{"compound": "monoclinic Se3 Sn2", "space_group": "Cc", "system": "neutral point defect V_Sn (4-fold site), Se-rich limit, 30-atom supercell", "method": "DFT-LDA", "remark": "doubtful: it includes the strain energy of another functional's geometry", "ΔEf [eV]": 1.07}
{"compound": "monoclinic C4 Ge2 Si5 Sn1", "space_group": "Pm", "system": "neutral point defect V_Si (site 2 of 5), 24-atom supercell, referenced to the pure elements", "method": "r²SCAN+SOC", "ΔEf [eV]": -0.09}
{"compound": "tetragonal Mo3 Ti1 V4", "space_group": "P4/mmm", "system": "neutral point defect Vac_Ti, 32-atom supercell, referenced to the pure elements", "method": "GGA-PBEsol", "ΔEf [eV]": 2.95}
{"compound": "rhombohedral Ag1 Al1 Se2", "space_group": "R-3m", "system": "neutral point defect V_Se, 28-atom supercell, referenced to the pure elements", "method": "DFT-LDA", "remark": "doubtful: it includes the strain energy of another functional's geometry", "ΔEf [eV]": 2.68}
{"compound": "trigonal Hf2 S10 Sn3", "space_group": "P-3m1", "system": "neutral point defect V_S (site 5 of 5), 45-atom supercell, referenced to the pure elements", "method": "r²SCAN+D3(BJ)", "ΔEf [eV]": 1.99}
{"compound": "tetragonal Al1 Ge3 Sr2 Zn4", "space_group": "P-4m2", "system": "neutral point defect B_i, 30-atom supercell, referenced to the pure elements", "method": "GGA-PBEsol", "ΔEf [eV]": 2.13}
{"compound": "cubic Co1 In1 Zn1 Zr1", "space_group": "F-43m", "system": "neutral point defect In_Zn, 32-atom supercell, referenced to the pure elements", "method": "HSE06 hybrid DFT", "remark": "doubtful: it includes the strain energy of another functional's geometry", "ΔEf [eV]": 1.07}
{"compound": "monoclinic Al8 Cu1 Mo1 Ta1", "space_group": "Cm", "system": "neutral point defect V_Al (next to 8 Al, 1 Mo and 3 Ta), 33-atom supercell, referenced to the pure elements", "method": "r²SCAN+SOC", "remark": "doubtful: it includes the strain energy of another functional's geometry", "ΔEf [eV]": 2.39}
{"compound": "monoclinic Ba4 Ge1 I2 Te1", "space_group": "P2/m", "system": "neutral point defect Ge_Te, 32-atom supercell, referenced to the pure elements", "method": "TM", "remark": "doubtful: it includes the strain energy of another functional's geometry", "ΔEf [eV]": 3.30}
{"compound": "tetragonal Ba2 Ge3 Ni1 Pt4", "space_group": "P-4m2", "system": "neutral point defect Ni_Ge (4-fold site), 30-atom supercell, referenced to the pure elements", "method": "r2SCAN meta-GGA", "ΔEf [eV]": 1.50}
{"compound": "triclinic Cu4 Mn1 S7 Si2", "space_group": "P1", "system": "neutral point defect V_S (site 2 of 4), 28-atom supercell, referenced to the pure elements", "method": "HSE06 hybrid DFT", "ΔEf [eV]": 2.89}
{"compound": "tetragonal Ga2 S1 Se2", "space_group": "I41md", "system": "neutral point defect Ga_i, 50-atom supercell, referenced to the pure elements", "method": "PET-MAD-S 1.6+D3(BJ) (machine-learned potential)", "ΔEf [eV]": 0.48}
{"compound": "cubic Ba2 Mo1 O6 Ti1", "space_group": "Fm-3m", "system": "neutral point defect V_Mo, 40-atom supercell, referenced to the pure elements", "method": "GGA-PBEsol", "remark": "doubtful", "ΔEf [eV]": 3.76}
{"compound": "rhombohedral Hf1 La2 O6 Sr1", "space_group": "R3", "system": "neutral point defect V_Sr, 40-atom supercell, referenced to the pure elements", "method": "PET-OMat-S (machine-learned potential)", "ΔEf [eV]": 7.78}
{"compound": "Cs3RbAg2P2", "space_group": "Pm", "system": "neutral Rb-on-Ag antisite, 32-atom cell, from the pure elements", "method": "PET-OMat-S (machine-learned potential)", "ΔEf [eV]": 1.57}
{"compound": "orthorhombic Co1 Ni14 Pd1", "space_group": "Amm2", "system": "neutral point defect V_Ni (site 4 of 7), 48-atom supercell, referenced to the pure elements", "method": "r2SCAN meta-GGA", "ΔEf [eV]": 1.36}
{"compound": "monoclinic Ga1 In1 S1 Te1", "space_group": "Pm", "system": "neutral point defect V_S (next to 1 Ga and 2 In), 32-atom supercell, referenced to the pure elements", "method": "PBEsol+D3(BJ)", "remark": "doubtful: it includes the strain energy of another functional's geometry", "ΔEf [eV]": 2.62}
{"compound": "monoclinic Ca1 Sr2 Zn9", "space_group": "C2/m", "system": "neutral point defect V_Zn (site 1 of 3), 36-atom supercell, referenced to the pure elements", "method": "r2SCAN meta-GGA", "ΔEf [eV]": 1.07}
{"compound": "orthorhombic Mo1 S3 Se1 V1", "space_group": "Pmm2", "system": "neutral point defect Vac_S (site 2 of 3), 24-atom supercell, referenced to the pure elements", "method": "PET-OMat-S (machine-learned potential)", "remark": "doubtful: it includes the strain energy of another functional's geometry", "ΔEf [eV]": 2.33}
{"compound": "tetragonal Rh1 Ru1 Si2 Sr2", "space_group": "P-4m2", "system": "neutral point defect B_i, 24-atom supercell, referenced to the pure elements", "method": "r2SCAN meta-GGA", "remark": "doubtful: it includes the strain energy of another functional's geometry", "ΔEf [eV]": 1.15}
{"compound": "NaAg2BiBr6", "space_group": "R3", "system": "neutral O interstitial, 30-atom cell, from the pure elements", "method": "MACE-MPA-0 (machine-learned potential)", "ΔEf [eV]": 0.16}
{"compound": "LaAl3Si", "space_group": "I4mm", "system": "neutral La vacancy, 25-atom cell, from the pure elements", "method": "HSE06 hybrid DFT", "remark": "doubtful: it includes the strain energy of another functional's geometry", "ΔEf [eV]": 3.31}
{"compound": "tetragonal O1 Sc2 Y2", "space_group": "P4/mmm", "system": "neutral point defect V_Sc (14-fold site), 30-atom supercell, referenced to the pure elements", "method": "GGA-PBEsol", "ΔEf [eV]": 2.64}
{"compound": "orthorhombic ordered Si0.5Sn0.5", "space_group": "Pmm2", "system": "neutral point defect V_Si (site 6 of 6), Si-rich limit, 24-atom supercell", "method": "HSE06 hybrid DFT", "remark": "doubtful: it includes the strain energy of another functional's geometry", "ΔEf [eV]": 3.28}